r2SCAN run on Ir3Mo gate electrode on a-HfO2 (remark: a learned potential made the glass; this method failed a lab check: effective work function on HfO₂) finished: effective work function = 4.59 eV
r2SCAN+rVV10 run on tetragonal WSi2 (001) deposited on cubic Lu2O3 (100) (remark: this method failed a lab check: work of separation) finished: ideal work of separation (W_sep) = 1.62 J/m^2
a dielectric-dependent hybrid + SOC run on Ba0.5Sr0.5TiO3/SrTiO3 heterojunction, strained to SrTiO3 (001) (remark: this method failed a lab check: barrier for electrons) finished: conduction band lineup (second layer measured from the first layer) = 0.109 eV
r2SCAN+rVV10 run on cubic YMg (100) deposited on trigonal SiTe2 (01-11), fit 4 finished: ideal work of separation (W_sep) = 2.94 J/m^2, d_min (film–substrate) = 2.89 Å, contact potential Vc = -1.61 eV